Simulation summary

DFT-PBEsol gives L12 HfPt3 (Pm-3m) (remark: without LO-TO splitting) a top optical phonon of 169 cm-1.
DFT-PBEsol predicts that HgBiOS (C2) (remark: without LO-TO splitting) has a top optical phonon of 471 cm-1.
HSE12 predicts that rhombohedral bismuth (R-3m) (ε_biax = +1.6% in the (11-20) plane, all other strains zero) (remark: without LO-TO splitting) has a top optical phonon of 121 cm-1. Experimentally, unstrained Bi (A7, R-3m) has a highest zone-centre phonon of 96.7 cm⁻¹ (A1g mode, pump-probe coherent phonon).
PET-OMat-S (machine-learned potential) predicts that Al5Bi2PSb2 (Imm2) (remark: without LO-TO splitting) has a top optical phonon of 354 cm-1.
SevenNet-l3i5 (machine-learned potential) gives In2Lu2S (R-3m) (remark: without LO-TO splitting) a top optical phonon of 251 cm-1.
DFT (r2SCAN) gives Co2GaTi (Fm-3m) (ε_biax = +4.5% in the (001) plane, all other strains zero) (remark: doubtful; without LO-TO splitting) a top optical phonon of 248 cm-1.
DFT-PBEsol predicts that Cu3Ni3Sn2 (Fmmm) (remark: without LO-TO splitting) has a top optical phonon of 252 cm-1.
MACE-MPA-0 (machine-learned potential) gives BaBiO6Pt (P312) (+0.5% uniaxial deformation along [11-20]) (remark: without LO-TO splitting) a top optical phonon of 564 cm-1.
r2SCAN+D3(BJ) gives Se4Sn2TaTe2 (C2/m) (+0.5% (001) biaxial strain) (remark: without LO-TO splitting) a top optical phonon of 217 cm-1.
DFT-PBEsol predicts that BInTi2Zr (P4/mmm) (remark: without LO-TO splitting) has a top optical phonon of 667 cm-1.
hybrid DFT (HSE06) gives AlInSc (F-43m) (remark: without LO-TO splitting) a top optical phonon of 302 cm-1.
PET-OMat-S (machine-learned potential) predicts that In3O4V (Imm2) (remark: without LO-TO splitting) has a top optical phonon of 778 cm-1.
CHGNet 0.3.0 (machine-learned potential) gives ordered Sn0.125Si0.375Ge0.5 (P3m1) (at 1.5 GPa) (remark: without LO-TO splitting) a top optical phonon of 322 cm-1.
PET-OMat-S (machine-learned potential) gives S2SeTeZn4 (C2/m) (remark: without LO-TO splitting) a top optical phonon of 226 cm-1.
HISS gives Mo3Ni2Ta (Fmm2) (remark: without LO-TO splitting) a top optical phonon of 343 cm-1.
DFT (r2SCAN) predicts that Al3AsInSb3 (Amm2) (remark: without LO-TO splitting) has a top optical phonon of 343 cm-1.
SevenNet-0 (machine-learned potential) gives Al3RuTiW (Amm2) (remark: without LO-TO splitting) a top optical phonon of 304 cm-1.
hybrid DFT (HSE06) predicts that Fr2Ga2Bi2O (C2/m) (remark: without LO-TO splitting) has a top optical phonon of 632 cm-1.
DFT-PBEsol gives lithium tetraselenophosphate (Pmn21) (at 1.5 GPa) (remark: without LO-TO splitting) a top optical phonon of 454 cm-1.
DFT-PBEsol gives InAl3N2As2 (P3m1) (on the lattice of GaAl3N2As2) (remark: without LO-TO splitting) a top optical phonon of 711 cm-1.
DFT (LDA) predicts that BiSbSe3 (R3m) (at 3 GPa) (remark: without LO-TO splitting) has a top optical phonon of 203 cm-1.
r2SCAN+D3(BJ) predicts that Nb2TiSnS8 (P-1) (-1.5% uniaxial strain along [001]) (remark: without LO-TO splitting) has a top optical phonon of 351 cm-1.
DFT-PBEsol gives CdHgZn2S4 (I-42m) (remark: without LO-TO splitting) a top optical phonon of 313 cm-1.
PET-OMat-S (machine-learned potential) gives Cl4KMgRb (I4mm) (remark: without LO-TO splitting) a top optical phonon of 258 cm-1.
MACE-MPA-0 (machine-learned potential) gives SiTa (Cmcm) (remark: without LO-TO splitting) a top optical phonon of 416 cm-1.
PET-MAD-S 1.6 (machine-learned potential) gives InLa6Tl3 (Pmm2) (remark: without LO-TO splitting) a top optical phonon of 134 cm-1.
vdW-DF-cx predicts that Bi2Ca2O2Sr3 (P-4m2) (remark: without LO-TO splitting) has a top optical phonon of 396 cm-1.
HSE03 predicts that CoNb2 (I4/mcm) (remark: without LO-TO splitting) has a top optical phonon of 315 cm-1.
SevenNet-0 (machine-learned potential) predicts that diniobium carbide (P-3m1) (+1.6% (10-10) biaxial strain) (remark: without LO-TO splitting) has a top optical phonon of 528 cm-1.
EAM (force field) predicts that Au2Pd3Zr (Cmmm) (ε_biax = +2% in the (001) plane, all other strains zero) (remark: without LO-TO splitting) has a top optical phonon of 182 cm-1.
DFT-PBEsol gives NaBe4As3 (R-3m) (remark: without LO-TO splitting) a top optical phonon of 618 cm-1.
DFT-PBEsol gives antifluorite dicalcium silicide (remark: without LO-TO splitting) a top optical phonon of 222 cm-1.